Simulation summary

Q: What does rev-vdW-DF2 give for SiF₂* → SiF* + F* on Ir(100)?
A: The d(F–Si) at the transition state for the bond being cleaved is 2.39 Å, the TS imaginary mode frequency with a frozen slab (absolute value) is 126 1/cm, the net Bader charge of the adsorbate at the transition state is 0.30 e and the zero-point vibrational energy correction to the forward reaction barrier is -0.03 eV.